DFT results

Compound; System; Theory; Nearest Al neighbor distance of the Ag solute [Å]; Nearest Rh neighbor distance of the Ag solute [Å]; Bader charge on the Ag solute atom [e]; Ag solute Voronoi volume [Å³]
Σ3 (112)[1-10] symmetric tilt CSL boundary in CsCl-type RhAl with Al substituted by Ag; site of lowest segregation energy, one solute atom per 0.87 nm²; r²SCAN; 2.48; 2.68; -0.33; 14.7